Calculated properties

Calculations on N_O–Si_Al in sapphire (aluminum(III) oxide) (minimum-energy configuration at every charge state) with HSE06 (remark: not checked against measurements) yield a relaxation volume (charge +1, Fermi level at the valence band top) of -0.3 Å³ and a relaxation volume (charge +1, Fermi level at the conduction band bottom) of 7.9 Å³. With r2SCAN molecular dynamics, we obtain for one impact of a neutral 25 eV Ar atom on (101) face of α-cristobalite SiO2 carrying 2.4 OTMS and 2.4 OH per nm² (normal impact, aimed 0.1 Å from the top Si atom, perpendicular distances of the path 0.87 Å to H 2.2 Å above the top and 1.28 Å to C 1.2 Å above the top, slab temperature 0 K, depth zero at the host's highest atom, positive into the slab, negative above) (remark: the total energy wasn't well conserved; one trajectory, not a mean) a kinetic energy of the slab (at 251.2 fs) of 6.63 eV and a kinetic energy of the slab (at 373.1 fs) of 5.19 eV. Calculations on tantalum monophosphide [I41md] (NbAs-type) with r2SCAN yield a Bader charge of P (on the site beside 6 Ta) of -1.29 e and a Bader charge of Ta (on the site beside 6 P) of 1.29 e. Calculations on the reaction PtF6* + H* → PtF5* + HF* on Si-terminated PtSi(011) (axes b < a < c) precovered with 2.5 H per nm² (1.58 nm² cell) with optB88-vdW//rev-vdW-DF2 (remark: the same calculation in rev-vdW-DF2 missed its lab check on clean surfaces' barriers; it may split as it lands; a lower path, on which other bonds change too, may exist; the path may rise further; only an estimate, as no saddle converged; further bonds break past the saddle) yield an activation barrier from the separately adsorbed reactants of 1.12 eV. With harmonic transition-state theory on r2SCAN+rVV10//rev-vdW-DF2, we obtain for CH2C(O)CHCCCH(ads) → CH2C(O)CHCC(ads) + CH(ads) on Rh(100) (remark: the same calculation in rev-vdW-DF2 missed its lab check on barriers) a log10 of the forward rate constant in s⁻¹ (200 °C) of 5.1, a log10 of the forward rate constant in s⁻¹ (300 °C) of 6.4, a log10 of the forward rate constant in s⁻¹ (400 °C) of 7.3 and a log10 of the backward rate constant in s⁻¹ (300 °C, per site at unit coverages) of -1.1. Calculations on gaseous TaCl(NH2) (name: amidochlorotantalum) with binary-encounter-Bethe (BEB) theory on G0W0 levels//ωB97X-D3(BJ) (remark: not checked against measurements; a ground state's spin is unsure; spin-contaminated) yield a total electron-impact ionization cross section at 8 eV of 0.282 Å², a total electron-impact ionization cross section at 10 eV of 1.20 Å², a total electron-impact ionization cross section at 12 eV of 2.11 Å², a total electron-impact ionization cross section at 15 eV of 4.08 Å², a total electron-impact ionization cross section at 20 eV of 6.93 Å² and a total electron-impact ionization cross section at 30 eV of 10.3 Å². Calculations on H interstitial in amorphous Sn-Zn-O (Sn:Zn = 2:1) (H attached to both Sn (1.74 Å) and Zn (2.03 Å), 2.40 Å from the closest O, charge state q = -1) with r2SCAN (remark: a learned potential made the glass; this method's wavenumbers just missed their lab check) yield a highest harmonic wavenumber of H of 1764 cm-1 and a Bader charge of H of -0.40 e. Calculations on gaseous FeOBr (name: bromooxoiron) with B2GP-PLYP-D3(BJ)//ωB97X-D3(BJ) (remark: not checked against measurements; this method's vertical and adiabatic electronic energies are in an impossible order, so at least one is poor) yield a vertical ionization energy of 10.63 eV.